## rhombohedral BeZn3S2Se2 in R3m, (11-20) face, 9.5 Å film
DFT-HSE06 results
average nearest-neighbor distance ⟨dNN⟩: 2.256 angstrom
height difference between the highest and lowest nuclei in the film: 8.393 angstrom
minimum interatomic distance: 2.004 angstrom

## Y2PdGe2 in P4/mbm, (100) surface, 10.1 Å film
DFT-r2SCAN results
average nearest-neighbor distance ⟨dNN⟩: 2.757 angstrom
height difference between the highest and lowest nuclei in the film: 9.161 angstrom
minimum interatomic distance: 2.608 angstrom

## orthorhombic Ca2CuO3 (dicalcium cuprate) in Immm, (100) face, 6.5 Å film
DFT-r2SCAN results
average nearest-neighbor distance ⟨dNN⟩: 1.994 angstrom
height difference between the highest and lowest nuclei in the film: 4.725 angstrom
minimum interatomic distance: 1.893 angstrom

## BaAs2P in C2/m, (001) surface, 4.5 Å film
DFT-HSE06 results
average nearest-neighbor distance ⟨dNN⟩: 2.564 angstrom
height difference between the highest and lowest nuclei in the film: 3.053 angstrom
minimum interatomic distance: 2.271 angstrom

## Ge6TeSe5 in Cm, (010) surface, 11.9 Å film
DFT-r2SCAN results
average nearest-neighbor distance ⟨dNN⟩: 2.528 angstrom
height difference between the highest and lowest nuclei in the film: 9.843 angstrom
minimum interatomic distance: 2.432 angstrom

## Pd5Sn, (110) film, about 9 Å thick ({111} on the underlying cubic axes), with Cu for the outermost Pd
DFT-PBEsol results
average nearest-neighbor distance ⟨dNN⟩: 2.599 angstrom
thickness excluding van der Waals radii: 6.880 angstrom
distance from a substituted site to the nearest host atom in the film: 2.527 angstrom

## MnBSi in P21/m, (010) surface, 5.7 Å film
DFT-PBEsol results
average nearest-neighbor distance ⟨dNN⟩: 1.919 angstrom
height difference between the highest and lowest nuclei in the film: 4.531 angstrom
minimum interatomic distance: 1.711 angstrom

## rhombohedral MgCdHg3S5 in R3m, (11-20) face, 6.2 Å film
DFT-HSE06 results
average nearest-neighbor distance ⟨dNN⟩: 2.458 angstrom
height difference between the highest and lowest nuclei in the film: 4.464 angstrom
minimum interatomic distance: 2.376 angstrom

## Ca2PbBr6 in P-31m, (10-10) surface, 18.9 Å film
DFT-HSE06 results
average nearest-neighbor distance ⟨dNN⟩: 2.871 angstrom
height difference between the highest and lowest nuclei in the film: 17.48 angstrom
minimum interatomic distance: 2.775 angstrom

## monoclinic Ca3PdZn8 in C2/m, (100) face, 8.7 Å film
DFT-r2SCAN results
average nearest-neighbor distance ⟨dNN⟩: 2.704 angstrom
height difference between the highest and lowest nuclei in the film: 7.464 angstrom
minimum interatomic distance: 2.476 angstrom

## trigonal Pt2PdNi3 in P3m1, (11-20) face, 4.0 Å film
DFT-PBEsol results
average nearest-neighbor distance ⟨dNN⟩: 2.432 angstrom
height difference between the highest and lowest nuclei in the film: 2.660 angstrom
minimum interatomic distance: 2.223 angstrom

## tetragonal Mn4CuAl5 in P4/mmm, (110) face, 3.9 Å film
DFT-PBEsol results
average nearest-neighbor distance ⟨dNN⟩: 2.502 angstrom
height difference between the highest and lowest nuclei in the film: 2.249 angstrom
minimum interatomic distance: 2.443 angstrom

## monoclinic TiSi3C4 in Cm, (010) face, 4.7 Å film
DFT-HSE06 results
average nearest-neighbor distance ⟨dNN⟩: 1.825 angstrom
height difference between the highest and lowest nuclei in the film: 3.397 angstrom
minimum interatomic distance: 1.767 angstrom

## tetragonal HfPd2Cu in I4/mmm, (100) face, 3.9 Å film
DFT-r2SCAN results
average nearest-neighbor distance ⟨dNN⟩: 2.705 angstrom
height difference between the highest and lowest nuclei in the film: 1.949 angstrom
minimum interatomic distance: 2.704 angstrom

## TiTaC2 in P-3m1, (10-10) surface, 6.3 Å film
DFT-r2SCAN results
average nearest-neighbor distance ⟨dNN⟩: 2.034 angstrom
height difference between the highest and lowest nuclei in the film: 5.144 angstrom
minimum interatomic distance: 1.983 angstrom

## GeSbTe3 in P21/m, sheet, 2 layers
r2SCAN+rVV10 results
average nearest-neighbor distance ⟨dNN⟩: 2.867 angstrom
thickness excluding van der Waals radii: 17.73 angstrom
average interlayer spacing: 10.41 angstrom